Computed values

Task: estimate the DFT (PBEsol) result for Ag2GaBO4 (I-4, #82).
Answer: Voigt–Reuss–Hill shear modulus 26.17 GPa, VRH Young's modulus 74.32 GPa, elastic stiffness constant C11 205.7 GPa, elastic stiffness constant C12 137.7 GPa, elastic stiffness constant C13 136.2 GPa and elastic stiffness constant C33 167.4 GPa

Task: estimate the HSE06 hybrid DFT result for the (110) surface of Ta8Nb (I4/mmm, #139) (7.0 Å film).
Answer: WF 4.97 eV

Task: estimate the r2SCAN meta-GGA result for a neutral vacant arsenic site (Vac_As) (site 8 of 8) in ordered In0.875Al0.125As (R3m, #160) (48-atom cell) (remark: doubtful: the moment doesn't fit the electron count, so bands are partly filled on this k-mesh).
Answer: theoretical energy gap between occupied and unoccupied states 0.000 eV

Task: estimate the DFT-LDA result for Br substituting for Te in Sc5SbTe4 (I4/m) (1 in 12) (remark: doubtful: it includes the strain energy of another functional's geometry).
Answer: ΔE_sub 0.24 eV

Q: What does r2SCAN meta-GGA give for a lutetium-for-niobium substitution (Lu_Nb) in WC-type NbN (P-6m2, #187) (1 in 18)?
A: The a is 2.967 Å, the lattice parameter c is 2.876 Å, the average distance from the dopant site to its 6 nearest neighbors is 2.302 Å and the ΔV_atom/V_atom is 0.918 %.

Task: estimate the PET-OMAD-S (machine-learned potential) result for a gallium-for-zinc substitution (Ga_Zn) in Mg5Zn (R32, #155) (1 in 8).
Answer: ΔE_sub -0.23 eV

Task: estimate the SevenNet-0 (machine-learned potential) result for Ag2HgGeSe4 (I-42m, #121) (remark: without LO-TO splitting).
Answer: highest Γ-point phonon frequency 241 cm^-1

Q: What does MACE-MPA-0 (machine-learned potential) give for Ni2Cu3Al4In (Cm, #8)?
A: The mean atomic volume is 14.3 Å³ per atom.

Task: estimate the HSE06 hybrid DFT result for the (001) surface of Pt2Ni (I4/mmm, #139) (11.0 Å film).
Answer: D(E) averaged from about 0.2 eV below to about 0.2 eV above E_F 0.374 states/eV per atom, DOS spin polarization near E_F -20.46 % and highest spin moment of any atom 1.353 μB

Q: What does optB88-vdW+U give for Ba2CuO3 (Immm, #71)?
A: The D(E) averaged from about 0.4 eV below to about 0.4 eV above E_F is 0.130 states/eV per atom.

Q: What does r2SCAN+D3(BJ) give for an indium-for-tungsten substitution (In_W) (6-fold site) in a sheet of WSTe (1 in 12)?
A: The conduction band minimum below the vacuum level is 4.81 eV.

Q: What does r2SCAN+rVV10+SOC give for a gallium-for-cadmium substitution (Ga_Cd) in AgCuCdGeSe4 (I-4, #82) (1 in 4) (remark: doubtful: it includes the strain energy of another functional's geometry)?
A: The ΔE_sub is 0.67 eV.